Simulation summary

r²SCAN+rVV10 gives the etch step H(g) → H (on the site's own Si), with the surface's N-Si parted (the first reaction of H• near the Si-N back bond (to *NH) of (*N)2(*NH)SiF) on (0001)-oriented β-Si3N4 capped with F and NH at respective areal densities of 6.0 and 6.0 per nm² (1.50 nm² supercell) a length of the new silicon–hydrogen bond in the reaction product of 1.48 Å.